DFT results

Q: What does HSE06 on r2SCAN geometries give for a Ga atom (bonded to 4 O; 3.95 Å from the defect) at an O vacancy (charge +2; the missing O was bonded to 1 Ga and 3 Zn; nearest metals Zn at 2.1 Å, Ga at 2.3 Å, Zn at 2.5 Å, Zn at 2.6 Å and Zn at 3.1 Å) in amorphous indium gallium zinc oxide with an atomic ratio of In:Ga:Zn = 1:3:6 (remark: such values missed their lab check; a learned potential made the glass; includes a lasting rearrangement of the glass)?
A: The nuclear quadrupole coupling constant C_Q of ⁷¹Ga is -12.0 MHz.

Q: What does LAK on r2SCAN geometries give for a Ga atom (bonded to 5 O; 3.77 Å from the defect) at an O vacancy (charge +2; the missing O was bonded to 1 Ga and 2 Zn; nearest metals Zn at 2.3 Å, Zn at 3.0 Å, Ga at 3.4 Å, Zn at 3.5 Å and Ga at 3.6 Å) in amorphous InGaZnO4 (remark: such values missed their lab check; a learned potential made the glass; includes a lasting rearrangement of the glass)?
A: The nuclear quadrupole coupling constant C_Q of ⁷¹Ga is 13.0 MHz.

Task: estimate the r²SCAN result for a Ga atom (bonded to 5 O; 3.85 Å from the defect) at interstitial H (charge +1; as a hydroxyl; nearest metals In at 2.5 Å, In at 2.6 Å, Ga at 2.6 Å, In at 2.6 Å and In at 2.7 Å) in amorphous In-Ga oxide (In:Ga = 2:1) (remark: such values missed their lab check; a learned potential made the glass).
Answer: nuclear quadrupole coupling constant C_Q of ⁷¹Ga -8.0 MHz and electric field gradient asymmetry parameter 0.54

Q: What does r²SCAN give for a Ga atom (bonded to 4 O; 3.50 Å from the defect) at an O vacancy holding one H (charge -1; as H on metal; the missing O was bonded to 2 In and 1 Ga; nearest metals In at 1.4 Å, In at 1.8 Å, Ga at 2.3 Å, Zn at 3.4 Å and Zn at 3.4 Å) in amorphous indium gallium zinc oxide with an atomic ratio of In:Ga:Zn = 1:3:2 (remark: such values missed their lab check; a learned potential made the glass; metals trap two of the electrons, and in HSE06 such forms are almost never as stable as charge +1)?
A: The nuclear quadrupole coupling constant C_Q of ⁷¹Ga is -15.0 MHz and the electric field gradient asymmetry parameter is 0.43.

Q: What does r²SCAN give for a Ga atom (bonded to 4 O; 3.32 Å from the defect) at interstitial H (charge +1; as a hydroxyl; nearest metals Zn at 2.2 Å, Zn at 2.5 Å, Zn at 2.5 Å, In at 2.7 Å and Zn at 3.1 Å) in amorphous indium gallium zinc oxide with an atomic ratio of In:Ga:Zn = 1:1:2 (remark: such values missed their lab check; a learned potential made the glass)?
A: The nuclear quadrupole coupling constant C_Q of ⁷¹Ga is -6.5 MHz and the electric field gradient asymmetry parameter is 0.58.

Task: estimate the r2SCAN with semicore states result for a Ga atom (bonded to 4 O at 1.81 to 1.89 Å) (the highest in coupling of 3 such) in amorphous indium gallium zinc oxide with an atomic ratio of In:Ga:Zn = 1:2:1 (defect-free, quenched sample 4) (remark: such values missed their lab check; a learned potential made the glass).
Answer: nuclear quadrupole coupling constant C_Q of ⁷¹Ga 20.7 MHz

Task: estimate the HSE06 on r2SCAN geometries result for a Ga atom (bonded to 4 O; 3.91 Å from the defect) at interstitial H (charge -1; as H on metal; nearest metals Ga at 1.5 Å, Ga at 1.9 Å, Ga at 2.9 Å, Ga at 3.2 Å and Ga at 3.3 Å) in amorphous Ga2O3 (remark: such values missed their lab check; a learned potential made the glass; usually not the lowest form at this charge; the sign means little, as η is near 1).
Answer: nuclear quadrupole coupling constant C_Q of ⁷¹Ga -18.0 MHz

Task: estimate the r²SCAN result for a Ga atom (bonded to 4 O; 2.90 Å from the defect) at interstitial H (charge -1; as a hydroxyl; nearest metals Ga at 2.4 Å, Ga at 2.7 Å, In at 2.7 Å, Ga at 2.9 Å and Ga at 3.6 Å) in amorphous In-Ga-O with In:Ga = 1:5 (remark: such values missed their lab check; a learned potential made the glass; metals trap two of the electrons, and in HSE06 such forms are almost never as stable as charge +1; includes a lasting rearrangement of the glass).
Answer: nuclear quadrupole coupling constant C_Q of ⁷¹Ga 15.5 MHz and electric field gradient asymmetry parameter 0.39

Q: What does LAK on r2SCAN geometries give for a Ga atom (bonded to 4 O; 2.35 Å from the defect) at interstitial H (charge +1; as a hydroxyl; nearest metals Ga at 2.4 Å, In at 2.6 Å, In at 2.9 Å, Zn at 3.0 Å and Ga at 3.1 Å) in amorphous indium gallium zinc oxide with an atomic ratio of In:Ga:Zn = 2:3:1 (remark: such values missed their lab check; a learned potential made the glass; includes a lasting rearrangement of the glass)?
A: The nuclear quadrupole coupling constant C_Q of ⁷¹Ga is 16.8 MHz.